Simulation summary

| compound | symmetry | case | method | remark | result |
|---|---|---|---|---|---|
| (110) alpha-elemental iron surface | - | 5.9 Å film | PBEsol+SOC | - | density of states within about 0.2 eV of the Fermi energy 1.181 states/eV per atom; maximum spin magnetic moment on a single atom 2.532 μ_B; largest magnitude of the atomic orbital moment μ$_{L}$ 0.052 μ_B |
| Cd$_{2}$HgZn$_{3}$S$_{6}$ | P3m1, #156 | $\mathrm{In_{Zn}}$ (site 1 of 3), 1 in 12 | r²SCAN+D3(BJ)-ATM | doubtful: the moment doesn't fit the electron count, so bands are partly filled on this k-mesh | calculated largest energy gap near the Fermi level 0.971 eV; calculated electronic gap between occupied and empty levels 0.000 eV |
| (110) LiMgPdSn surface | F$\bar{4}$3m, #216 | 9.1 Å film | r2SCAN | - | E$_{surf}$ 0.9 J m-2 |
| NiAg2Cu5 | R3m | - | LDA | doubtful: it includes the strain energy of another functional's geometry | formation energy per atom 0.1 eV per atom |
| Rh4Zn2SnSi | P4/mmm | Sb substituting for Sn, 1 in 4 | LDA | - | density of states within about 0.4 eV of the Fermi energy 0.336 states/eV per atom |
| (101) ScMo$_{2}$Al$_{4}$ surface | I4/mmm, #139 | 4.1 Å film | PET-OMAD-S (machine-learned potential) | - | E$_{surf}$ 1.8 J m-2 |
| Y$_{2}$Ni$_{2}$Se | R$\bar{3}$m, #166 | - | PBEsol+DMFT | - | maximum PM-phase persistent d-shell moment 0.101 μ_B; largest instantaneous d-shell magnetic moment 1.006 μ_B; quasi-particle mass in units of the bare band mass 1.299 |
| tungsten mononitride (WN) | Pm$\bar{3}$m, #221 | $\mathrm{C_{N}}$, 1 in 12 | rMS-RPBEl | - | density of states within about 0.4 eV of the Fermi energy 0.285 states/eV per atom |
| Pt$_{6}$Ni$_{2}$Al | - | thin film exposing the (001) face, about 8 Å thick (on the ordered crystal's own axes), with Rh for the outermost Pt | PBEsol | - | work function 4.8 eV |
| Sn$_{2}$BiTaO$_{6}$ | R3, #146 | - | r²SCAN+rVV10 | - | a-axis length 5.546 Å; lattice constant c 19.90 Å |
| InSb$_{5}$Te$_{9}$ | Cm, #8 | - | r²SCAN+D3(BJ) | - | atomic volume 33 A^3/atom |
| (100) Mg$_{3}$Ag$_{3}$Zn$_{2}$ surface | Immm, #71 | 6.7 Å film | HSEsol | - | density of states within about 0.2 eV of the Fermi energy 0.254 states/eV per atom |
| Hf$_{5}$CuZn$_{4}$ | P4/mmm, #123 | $\mathrm{Va_{Hf}}^{0}$ (site 1 of 3), 40-atom cell, from the pure elements | optB88-vdW | doubtful: it includes the strain energy of another functional's geometry | energy of formation 1.6 eV |
| (100) TaNb$_{2}$Mo$_{5}$ surface | I4/mmm, #139 | 9.0 Å film | HSE06 | doubtful: it includes the strain energy of another functional's geometry | E$_{surf}$ 3.0 J m-2 |
| NaH$_{3}$O$_{2}$ | Pbca, #61 | $\mathrm{Va_{H}}^{0}$ (site 3 of 3), 48-atom cell | LDA | - | calculated largest energy gap near the Fermi level 3.040 eV; calculated electronic gap between occupied and empty levels 0.748 eV |
| BaPt4In6 | I-42m | (001) surface, 5.0 Å film | HSE06 | - | calculated E$_{gap}$ 0.0 eV |
| Hf$_{3}$SiN | - | thin film exposing the (110) face, about 10 Å thick (on the ordered crystal's own axes), with Ti for the outermost Hf | vdW-DF2 | - | density of states within about 0.2 eV of the Fermi energy 0.729 states/eV per atom; maximum spin magnetic moment on a single atom 0.005 μ_B |
| LaBS$_{3}$ | P2$_{1}$/m, #11 | - | PBEsol | - | effective mass of electrons 0.74 m_e |
| (11$\bar{2}$0) SrPtZn surface | P$\bar{6}$m2, #187 | 4.3 Å film | HSE06 | - | calculated E$_{gap}$ 0.0 eV |
| WMo$_{3}$Se$_{6}$Te$_{2}$ | Cm, #8 | $\mathrm{Br_{Se}}$ (site 6 of 6), 1 in 12 | rVV10 | - | ΔE$_{sub}$ 0.8 eV |
| Ga$_{6}$NP$_{3}$As$_{2}$ | P1, #1 | $\mathrm{S_{P}}$ (site 1 of 3), 1 in 6 | HSE06 | - | calculated electronic gap between occupied and empty levels 0.000 eV |
| Ta$_{2}$PdSe$_{6}$ | C2/m, #12 | - | HISS | - | density of states within about 0.4 eV of the Fermi energy 0.096 states/eV per atom |
| TiPt$_{8}$ | I4/mmm, #139 | - | optB88-vdW | - | density of states within about 0.4 eV of the Fermi energy 0.842 states/eV per atom |
| Mg15Rh3Cu2Hg | C2/m | - | r2SCAN | - | atomic volume 19 A^3/atom |